First-principles data

Y10PN (P2/m) was studied in HSE06 hybrid DFT, where its energy of formation equals -0.53 eV per atom.
Within PET-OMat-S (machine-learned potential), HfAgGa (Amm2) is found to have an energy of formation of -0.26 eV per atom.
Cd2ZnSeTe2 (Cm) was studied in r2SCAN meta-GGA, where its energy of formation equals -0.63 eV per atom.
tetragonal CsKAl2Pb2 (#99) was studied in HSE06 hybrid DFT, where its energy of formation equals -0.11 eV per atom.
Within optB88-vdW, HfTeH2 (R3m) is found to have an energy of formation of -0.54 eV per atom.
Within r2SCAN meta-GGA, orthorhombic Ba4Se2STe (#47) is found to have an energy of formation of -2.31 eV per atom.
Within TM, orthorhombic ZrNbTi2N4 (#25) (remark: doubtful: it includes the strain energy of another functional's geometry) is found to have an energy of formation of -1.62 eV per atom.
tetragonal ZrAgAu (#107) was studied in PET-OMat-S (machine-learned potential), where its energy of formation equals -0.36 eV per atom.
Within mBEEF, cubic KPd2H (#227) is found to have an energy of formation of -0.24 eV per atom.
triclinic Cu2SiSeS3 (#1) was studied in r2SCAN meta-GGA, where its energy of formation equals -0.40 eV per atom.
Within DFT (PBEsol), triclinic Cs2Ge2TeSeS4 (#1) is found to have an energy of formation of -0.61 eV per atom.
Within PET-OMat-S (machine-learned potential), tetragonal Li2BaAsP (#107) is found to have an energy of formation of -0.86 eV per atom.
yttrium hafnate pyrochlore was studied in SevenNet-l3i5 (machine-learned potential), where its energy of formation equals -3.56 eV per atom.
Within BEEF-vdW, In5Cl2Br3 (C2/m) is found to have an energy of formation of -0.94 eV per atom.
Within r2SCAN meta-GGA, rhombohedral BaLa2Pt (#160) is found to have an energy of formation of -0.61 eV per atom.
Within PET-OMat-S (machine-learned potential), rhombohedral Cd3MgS2Se2 (#160) is found to have an energy of formation of -0.80 eV per atom.
Within PET-OMat-S (machine-learned potential), SrLaNi4 (F-43m) is found to have an energy of formation of -0.16 eV per atom.
orthorhombic ZrMoSe4 (#59) was studied in HSE06 hybrid DFT (remark: doubtful: it includes the strain energy of another functional's geometry), where its energy of formation equals -0.93 eV per atom.
hexagonal YZrAl6 (#187) was studied in HSE06 hybrid DFT (remark: doubtful: it includes the strain energy of another functional's geometry), where its energy of formation equals -0.47 eV per atom.
Within r2SCAN meta-GGA, cubic AlIn3Sb4 (#215) is found to have an energy of formation of -0.24 eV per atom.
cubic RhNiAl2 (#225) was studied in r2SCAN meta-GGA, where its energy of formation equals -0.88 eV per atom.
cubic InAlO3 (#221) was studied in DFT (PBEsol), where its energy of formation equals -1.91 eV per atom.
Mg4CdS5 (R3m) was studied in DFT (PBEsol), where its energy of formation equals -1.25 eV per atom.
Within r2SCAN+rVV10, orthorhombic ScPtCu (#63) is found to have an energy of formation of -0.86 eV per atom.
tetragonal PtRhCuAl3 (#139) was studied in PET-OMAD-S (machine-learned potential) (remark: doubtful: it relaxed to a cell whose proportions differ from the given one's by over 8%), where its energy of formation equals -0.74 eV per atom.
Within r2SCAN meta-GGA, tetragonal V2Ru (#139) is found to have an energy of formation of -0.38 eV per atom.
hexagonal Hf2OSe (#194) was studied in r2SCAN meta-GGA, where its energy of formation equals -1.58 eV per atom.
Within HSE06 hybrid DFT, orthorhombic Ti6CuRu2Zn3 (#65) is found to have an energy of formation of -0.39 eV per atom.
AlWN3 (P21/m) was studied in HSE06 hybrid DFT (remark: doubtful: it includes the strain energy of another functional's geometry), where its energy of formation equals -0.52 eV per atom.
Within r2SCAN meta-GGA, monoclinic Sr4SbBr5 (#12) is found to have an energy of formation of -2.23 eV per atom.
MoPt3 (I4/mmm) was studied in SCAN+rVV10, where its energy of formation equals -0.37 eV per atom.
Within HSE06 hybrid DFT, hexagonal Sc3RuGa3Ge2 (#189) is found to have an energy of formation of -0.83 eV per atom.